Simulation summary

monoclinic molybdenum diarsenide (space group No. 12) by r2SCAN+rVV10 => electronic DOS in a window of about ±0.2 eV centered on the Fermi energy 0.328 states/eV per atom
orthorhombic titanium monosilicide (space group No. 65), (010) plane strained biaxially by -1% by PBEsol => electronic DOS in a window of about ±0.2 eV centered on the Fermi energy 0.565 states/eV per atom, ⟨vF⟩ 4.283 10⁵ m/s, strain energy per atom 2.394 meV/atom, mean in-plane stress (negative in compression) -2.170 GPa
NbN (space group Fm-3m) by PBE+SOC => electronic DOS in a window of about ±0.2 eV centered on the Fermi energy 0.525 states/eV per atom, ⟨vF⟩ 7.910 10⁵ m/s
MoP (space group P63/mmc), started as NiAs type by WC => electronic DOS in a window of about ±0.2 eV centered on the Fermi energy 0.433 states/eV per atom, ⟨vF⟩ 5.856 10⁵ m/s, energy relative to the WC-type phase 48.52 meV/atom
orthorhombic Ta2VSi6 (space group No. 21) by LAK => electronic DOS in a window of about ±0.2 eV centered on the Fermi energy 0.374 states/eV per atom
BaAl4 (space group I4/mmm) by revPBE => electronic DOS in a window of about ±0.2 eV centered on the Fermi energy 0.267 states/eV per atom
β-divanadium hydride (space group No. 12) by PBE => electronic DOS in a window of about ±0.2 eV centered on the Fermi energy 0.745 states/eV per atom, ⟨vF⟩ 3.265 10⁵ m/s
rock-salt scandium(III) nitride (space group No. 225) by PBE => electronic DOS in a window of about ±0.2 eV centered on the Fermi energy 0.022 states/eV per atom, GH 155.8 GPa, polycrystalline Young's modulus (Hill) 370.9 GPa, elastic stiffness coefficient c11 389.3 GPa, elastic stiffness coefficient c12 104.9 GPa, elastic stiffness coefficient c44 165.5 GPa
Pt2RuIrSi4 (space group Pm), at 12 GPa by PBE => electronic DOS in a window of about ±0.2 eV centered on the Fermi energy 0.208 states/eV per atom, DOS spin polarization near EF 9.20 %, largest single-site spin moment (m_max) 0.187 μ_B
rhombohedral InGaNAs (space group No. 160), +2% (11-20) biaxial strain, out-of-plane dimension fixed by PBEsol => electronic DOS in a window of about ±0.2 eV centered on the Fermi energy 0.328 states/eV per atom, mean in-plane stress (negative in compression) 3.368 GPa
orthorhombic IrPtGe2 (space group No. 26), (010) plane strained biaxially by -2.4% by PBEsol => electronic DOS in a window of about ±0.2 eV centered on the Fermi energy 0.160 states/eV per atom
rhombohedral AlBNAs (space group No. 160) by r2SCAN+rVV10 => electronic DOS in a window of about ±0.2 eV centered on the Fermi energy 0.141 states/eV per atom